Simulation summary

Q: What does GGA-PBEsol give for MnFe$_{2}$Pt$_{2}$Ni in P4/mmm, tetragonal (remark: not the ground state)?
A: The N(E) within ~0.2 eV of E$_{F}$ is 0.897 states/eV per atom, the spin polarisation in the vicinity of the Fermi level is -35.30 % and the largest single-site spin moment (m$_{max}$) is 3.393 Bohr magnetons.

Q: What does r2SCAN+rVV10 give for tetradecafluoropentacene in P2$_{1}$/c, monoclinic?
A: The orientationally averaged effective hole mass (harmonic average) is 1.625 m_0.